{"compound": "monoclinic Y4ZnPSe2", "space_group": "P2/m", "method": "r2SCAN", "density of states at the Fermi energy [per eV per atom]": 0.57}
{"compound": "hexagonal intermetallic BaPtCu", "space_group": "P-6m2", "method": "r2SCAN", "density of states at the Fermi energy [per eV per atom]": 0.35}
{"compound": "rhombohedral CoSbS2", "space_group": "R-3m", "method": "r2SCAN", "density of states at the Fermi energy [per eV per atom]": 0.16}
{"compound": "monoclinic intermetallic Sr2PtIn2", "space_group": "C2/m", "method": "r2SCAN", "density of states at the Fermi energy [per eV per atom]": 0.55}
{"compound": "Mg4Rh2Ag3", "space_group": "P-3m1", "method": "r2SCAN", "density of states at the Fermi energy [per eV per atom]": 0.30}
{"compound": "orthorhombic TiPd8Sb2 (titanium palladium antimonide)", "space_group": "Immm", "method": "r2SCAN", "density of states at the Fermi energy [per eV per atom]": 0.30}
{"compound": "tetragonal intermetallic Sr2Zn3Ga4Sn", "space_group": "P-4m2", "method": "r2SCAN", "density of states at the Fermi energy [per eV per atom]": 0.27}
{"compound": "monoclinic BaPd3Si2 (barium palladium silicide)", "space_group": "C2/m", "method": "r2SCAN", "density of states at the Fermi energy [per eV per atom]": 0.43}
{"compound": "tetragonal intermetallic Co2Ni9Ga", "space_group": "P4/mmm", "method": "r2SCAN", "density of states at the Fermi energy [per eV per atom]": 0.73}
{"compound": "monoclinic intermetallic MnPd6Ga3", "space_group": "P21/m", "method": "r2SCAN", "density of states at the Fermi energy [per eV per atom]": 0.32}
{"compound": "hexagonal intermetallic Ti3MnRh2Ga3", "space_group": "P-62m", "method": "r2SCAN", "density of states at the Fermi energy [per eV per atom]": 0.49}
{"compound": "orthorhombic intermetallic Sr2RhIr2", "space_group": "Immm", "method": "r2SCAN", "density of states at the Fermi energy [per eV per atom]": 0.46}